Simulation summary

Cd2STe (space group No. 156), P3m1 order with 38% unlike pairs / DFT-PBE (remark: doubtful: it includes the strain energy of another functional's geometry) / formation energy per atom -0.5 eV atom⁻¹
MgGd2Ge2 (space group P4/mbm), -0.75% uniaxial strain along [001] / DFT-PBE / total magnetic moment per atom 2.8 μB/atom
TaCrN2 (space group No. 123), +3% biaxial strain in the (001) plane / optB86b-vdW / total magnetic moment per atom 0.6 μB/atom
GeSi3O8 (space group No. 5), +2.4% biaxial strain in the (001) plane, other dimensions held / DFT (r2SCAN) / me* 0.59 mₑ
MoZr2N3 (space group P-3m1) / SevenNet-l3i5 (machine-learned potential) / incompressibility 279 GPa
Cu8SbAs3 (space group No. 38) / PBE+D3(BJ)+SOC / density of states N(E) averaged over approximately EF ± 0.4 eV 0.332 states/eV per atom
Ga5P3As2 (space group R3m) / DFT (LDA) (remark: doubtful: it includes the strain energy of another functional's geometry) / formation energy per atom -0.3 eV atom⁻¹
TiAu2 (space group No. 139), +1.6% biaxial strain in the (001) plane, other dimensions held / DFT (r2SCAN) / lowest optical-branch frequency at the BZ center (negative for an imaginary mode) 106.6 1/cm
cubic perovskite cesium calcium bromide, at 1.5 GPa / CHGNet 0.3.0 (machine-learned potential) / average volume per atom 36 Å^3/atom
yttrium orthoaluminate (space group No. 160) / DFT-PBEsol / D_calc 4.485 g/cm³ / mean nearest-neighbour (NN) spacing 2.004 Å / lattice parameter along the a axis 3.406 Å / cell length c 36.25 Å / average first-shell bond length around the Y site 2.193 Å [experiment: YAlO3 (Pnma): density 5.37 g/cm³ (298 K, Ce-activated)]
RuIr (space group No. 221) / DFT-PBE / formation energy per atom 0.6 eV atom⁻¹
Zn3HgTe4 (space group No. 160) / DFT-PBE (remark: doubtful: the gap is so narrow that the bands may be inverted) / hole eff. mass (directional harmonic avg.) 0.085 mₑ